{"formula": "C49 HfSi2", "sg": "Cmcm", "case": "interstitial B", "xc": "DFT-r2SCAN", "Eb of one added B atom [eV]": -2.55, "volume occupied by a single inserted B atom [Å3]": 12.8, "change in total magnetization of the cell upon insertion of one B atom [Bohr magnetons]": 0.00}
{"formula": "Hf3GeN", "sg": "Cmcm", "case": "interstitial B", "xc": "DFT-r2SCAN", "Eb of one added B atom [eV]": -1.59, "volume occupied by a single inserted B atom [Å3]": 9.7, "change in total magnetization of the cell upon insertion of one B atom [Bohr magnetons]": 0.00}
{"formula": "Hf5N4", "sg": "R-3m", "case": "interstitial boron (B_i)", "xc": "DFT-r2SCAN", "Eb of one added B atom [eV]": 1.93, "volume occupied by a single inserted B atom [Å3]": 6.6, "change in total magnetization of the cell upon insertion of one B atom [Bohr magnetons]": 0.00}
{"formula": "Al5Ge", "sg": "Cmmm", "case": "interstitial boron (B_i)", "xc": "DFT-r2SCAN", "Eb of one added B atom [eV]": -1.06, "volume occupied by a single inserted B atom [Å3]": 11.1, "change in total magnetization of the cell upon insertion of one B atom [Bohr magnetons]": 0.00}
{"formula": "Hf2GeN", "sg": "P63/mmc", "case": "interstitial B", "xc": "DFT-r2SCAN", "Eb of one added B atom [eV]": -0.27, "volume occupied by a single inserted B atom [Å3]": 2.2, "change in total magnetization of the cell upon insertion of one B atom [Bohr magnetons]": 0.00}
{"formula": "Ti2CN", "sg": "R-3m", "case": "interstitial B", "xc": "DFT-r2SCAN", "Eb of one added B atom [eV]": -2.74, "volume occupied by a single inserted B atom [Å3]": 8.1, "change in total magnetization of the cell upon insertion of one B atom [Bohr magnetons]": 0.00}
{"formula": "AlFe14Ge", "sg": "Cmmm", "case": "interstitial boron (B_i)", "xc": "DFT-r2SCAN", "Eb of one added B atom [eV]": -0.54, "volume occupied by a single inserted B atom [Å3]": 6.9, "change in total magnetization of the cell upon insertion of one B atom [Bohr magnetons]": -0.44}
{"formula": "CaNiVO9P2", "sg": "Pnma", "case": "interstitial boron (B_i)", "xc": "r2SCAN+U", "remark": "with the framework broken", "Eb of one added B atom [eV]": 0.23}
{"formula": "W2N3", "sg": "Cm", "case": "interstitial boron (B_i)", "xc": "DFT-r2SCAN", "Eb of one added B atom [eV]": -1.51, "volume occupied by a single inserted B atom [Å3]": 3.1, "change in total magnetization of the cell upon insertion of one B atom [Bohr magnetons]": 0.00}
{"formula": "β-CdP2", "sg": "P43212", "case": "interstitial B", "xc": "DFT-r2SCAN", "remark": "with the framework broken", "Eb of one added B atom [eV]": -2.12}
{"formula": "CuGe64", "sg": "R-3m", "case": "interstitial boron (B_i)", "xc": "DFT-r2SCAN", "remark": "with the framework broken", "Eb of one added B atom [eV]": -2.81}
{"formula": "Ti5TaC3", "sg": "C2/m", "case": "interstitial B", "xc": "DFT-r2SCAN", "Eb of one added B atom [eV]": 0.10, "volume occupied by a single inserted B atom [Å3]": 3.9, "change in total magnetization of the cell upon insertion of one B atom [Bohr magnetons]": 0.00}
{"formula": "UFeBa2O6", "sg": "Fm-3m", "case": "interstitial boron (B_i)", "xc": "r2SCAN+U", "Eb of one added B atom [eV]": 0.41, "volume occupied by a single inserted B atom [Å3]": 27.9, "change in total magnetization of the cell upon insertion of one B atom [Bohr magnetons]": -3}
{"formula": "SnNbTi2", "sg": "Cmcm", "case": "interstitial boron (B_i)", "xc": "DFT-r2SCAN", "Eb of one added B atom [eV]": 0.32, "volume occupied by a single inserted B atom [Å3]": 10.2, "change in total magnetization of the cell upon insertion of one B atom [Bohr magnetons]": 0.00}
{"formula": "Hf2ScN3", "sg": "P-3m1", "case": "interstitial boron (B_i)", "xc": "DFT-r2SCAN", "remark": "with one N atom pushed out of its site", "Eb of one added B atom [eV]": -3.38, "volume occupied by a single inserted B atom [Å3]": 14.3}
{"formula": "Ti7SiN8", "sg": "Fm-3m", "case": "interstitial boron (B_i)", "xc": "DFT-r2SCAN", "remark": "with the framework broken", "Eb of one added B atom [eV]": -2.92}
{"formula": "Co10FeB3", "sg": "Fm-3m", "case": "interstitial boron (B_i)", "xc": "DFT-r2SCAN", "Eb of one added B atom [eV]": -0.10, "volume occupied by a single inserted B atom [Å3]": -0.2, "change in total magnetization of the cell upon insertion of one B atom [Bohr magnetons]": -5}
{"formula": "Ba2HoCu2CoO7", "sg": "Pmmm", "case": "interstitial B", "xc": "r2SCAN+U", "remark": "4f moments left out", "Eb of one added B atom [eV]": 3.97, "volume occupied by a single inserted B atom [Å3]": 37.1, "change in total magnetization of the cell upon insertion of one B atom [Bohr magnetons]": 1}
{"formula": "WRh2O6", "sg": "P4_2/mnm", "case": "interstitial boron (B_i)", "xc": "DFT-r2SCAN", "Eb of one added B atom [eV]": 0.82, "volume occupied by a single inserted B atom [Å3]": 9.6, "change in total magnetization of the cell upon insertion of one B atom [Bohr magnetons]": 2.58}
{"formula": "ordered Hf0.5Zr0.5N", "sg": "R-3m", "case": "interstitial boron (B_i)", "xc": "DFT-r2SCAN", "remark": "with one N atom pushed out of its site", "Eb of one added B atom [eV]": -3.19, "volume occupied by a single inserted B atom [Å3]": 13.7}
{"formula": "Ga2Mg3Ba", "sg": "C2/m", "case": "interstitial boron (B_i)", "xc": "DFT-r2SCAN", "Eb of one added B atom [eV]": -1.25, "volume occupied by a single inserted B atom [Å3]": 11.3, "change in total magnetization of the cell upon insertion of one B atom [Bohr magnetons]": 0.00}
{"formula": "Ru2MgO6", "sg": "P4_2/mnm", "case": "interstitial boron (B_i)", "xc": "DFT-r2SCAN", "remark": "may include the filling of a band", "Eb of one added B atom [eV]": 4.16}
{"formula": "ZnCuPt2", "sg": "P4/mmm", "case": "interstitial boron (B_i)", "xc": "DFT-r2SCAN", "Eb of one added B atom [eV]": 0.37, "volume occupied by a single inserted B atom [Å3]": 10.5, "change in total magnetization of the cell upon insertion of one B atom [Bohr magnetons]": 0.00}
{"formula": "Hf12TiN7", "sg": "R-3", "case": "interstitial B", "xc": "DFT-r2SCAN", "Eb of one added B atom [eV]": 1.78, "volume occupied by a single inserted B atom [Å3]": 6.3, "change in total magnetization of the cell upon insertion of one B atom [Bohr magnetons]": 0.00}
{"formula": "Ti2HfC2", "sg": "R-3m", "case": "interstitial boron (B_i)", "xc": "DFT-r2SCAN", "Eb of one added B atom [eV]": 1.29, "volume occupied by a single inserted B atom [Å3]": 1.4, "change in total magnetization of the cell upon insertion of one B atom [Bohr magnetons]": 2.25}
{"formula": "Ni7CoSi8", "sg": "P-1", "case": "interstitial boron (B_i)", "xc": "DFT-PBEsol", "Eb of one added B atom [eV]": -1.53, "volume occupied by a single inserted B atom [Å3]": 4.5, "change in total magnetization of the cell upon insertion of one B atom [Bohr magnetons]": 0.00}
{"formula": "Ga12CoY4", "sg": "Im-3m", "case": "interstitial boron (B_i)", "xc": "DFT-r2SCAN", "remark": "with the framework broken", "Eb of one added B atom [eV]": -1.45}
{"formula": "Cd3Se2S", "sg": "Cc", "case": "interstitial boron (B_i)", "xc": "r2SCAN+rVV10", "remark": "may include the filling of a band", "Eb of one added B atom [eV]": -3.75}
{"formula": "AlGa6La2", "sg": "P-3m1", "case": "interstitial boron (B_i)", "xc": "DFT-r2SCAN", "Eb of one added B atom [eV]": -1.50, "volume occupied by a single inserted B atom [Å3]": 12.8, "change in total magnetization of the cell upon insertion of one B atom [Bohr magnetons]": 0.00}
{"formula": "ZrLu2O5", "sg": "Cmcm", "case": "interstitial boron (B_i)", "xc": "DFT-r2SCAN", "Eb of one added B atom [eV]": -3.78, "volume occupied by a single inserted B atom [Å3]": 6.2, "change in total magnetization of the cell upon insertion of one B atom [Bohr magnetons]": 1}
{"formula": "Cu8Si", "sg": "I4/mmm", "case": "interstitial boron (B_i)", "xc": "DFT-r2SCAN", "Eb of one added B atom [eV]": -1.58, "volume occupied by a single inserted B atom [Å3]": 10.5, "change in total magnetization of the cell upon insertion of one B atom [Bohr magnetons]": 0.00}
{"formula": "MgLaGeSi", "sg": "I4_1/amd", "case": "interstitial boron (B_i)", "xc": "DFT-r2SCAN", "remark": "with the framework broken", "Eb of one added B atom [eV]": -2.14}